r²SCAN+D3(BJ)-ATM gives the (101) surface of Zr2NbSi2 (P4/mbm) (11.4 Å film) (remark: doubtful: it includes the strain energy of another functional's geometry) a specific surface energy of 2.72 J/m². HSEsol predicts that a ScPdCuSn(110) slab (No. 216) (4.5 Å film) (remark: doubtful: it includes the strain energy of another functional's geometry) has a specific surface energy of 1.43 J/m². PBEsol predicts that a LaPd₂Ga(112̄0) slab (No. 166) (13.1 Å film) has a specific surface energy of 1.25 J/m². SevenNet-l3i5+D3(BJ) (machine-learned potential) predicts that a MgY₂F₈(001) slab (No. 12) (12.9 Å film) has a specific surface energy of 0.80 J/m². r²SCAN+D3(BJ) predicts that an Au₂CuSn₃(112̄0) slab (No. 182) (3.7 Å film) has a specific surface energy of 0.75 J/m². r²SCAN gives a LaPdGeP(100) slab (No. 129) (8.3 Å film) a specific surface energy of 1.18 J/m². PBEsol predicts that a BaSnS₃(001) slab (No. 62) (7.3 Å film) has a specific surface energy of 0.60 J/m². rMS-RPBEl predicts that a RhAuCuZn(110) slab (No. 216) (10.6 Å film) (remark: doubtful: it includes the strain energy of another functional's geometry) has a specific surface energy of 1.45 J/m². PBEsol predicts that a Pb₃SSeTe(110) slab (No. 11) (7.7 Å film) has a specific surface energy of 0.28 J/m². r²SCAN+rVV10 gives the (11-20) surface of MgScS2 (R-3m) (9.0 Å film) a specific surface energy of 1.22 J/m². BEEF-vdW gives a PtAg₃(311) slab (No. 221) (7.3 Å film) (remark: doubtful: it includes the strain energy of another functional's geometry) a specific surface energy of 1.08 J/m². AM05 gives a CoPt₄Ni(110) slab (No. 123) (7.7 Å film) (remark: doubtful: it includes the strain energy of another functional's geometry) a specific surface energy of 2.54 J/m². HISS predicts that a UCuBi₂(100) slab (No. 129) (4.5 Å film) (remark: not the ground state; doubtful: it includes the strain energy of another functional's geometry) has a specific surface energy of 0.35 J/m². PBEsol gives an Y₂ZrRh₃(101̄0) slab (No. 164) (8.2 Å film) a specific surface energy of 1.47 J/m². HSE06 gives an Al₄AsSb₃(112̄0) slab (No. 156) (4.3 Å film) a specific surface energy of 0.49 J/m². r²SCAN-L predicts that the (10-10) surface of Cd3S2Te (P63mc) (7.4 Å film) (remark: doubtful: it includes the strain energy of another functional's geometry) has a specific surface energy of 0.26 J/m². PET-OMat-S (machine-learned potential) gives a MnFe₃Co₂(010) slab (No. 65) (6.0 Å film) a specific surface energy of 2.41 J/m². LDA gives a Sr₂In₃Bi₂(100) slab (No. 12) (11.2 Å film) (remark: doubtful: it includes the strain energy of another functional's geometry) a specific surface energy of 0.57 J/m². r²SCAN predicts that a MoCrC(112̄0) slab (No. 156) (4.4 Å film) has a specific surface energy of 3.15 J/m². HISS predicts that a PtCuZn₃(001) slab (No. 15) (4.3 Å film) (remark: doubtful: it includes the strain energy of another functional's geometry) has a specific surface energy of 1.11 J/m². SCAN+rVV10 predicts that a NbW₄(110) slab (No. 12) (12.7 Å film) (remark: doubtful: it includes the strain energy of another functional's geometry) has a specific surface energy of 3.94 J/m². vdW-DF3-opt1 gives a K₄BeP₂(112̄0) slab (No. 166) (13.8 Å film) (remark: doubtful: it includes the strain energy of another functional's geometry) a specific surface energy of 0.41 J/m². optPBE-vdW gives a RuCo₃(112̄0) slab (No. 187) (3.8 Å film) (remark: doubtful: it includes the strain energy of another functional's geometry) a specific surface energy of 2.67 J/m². SevenNet-0 (machine-learned potential) gives a CeCoC₂(010) slab (No. 9) (5.2 Å film) a specific surface energy of 1.30 J/m².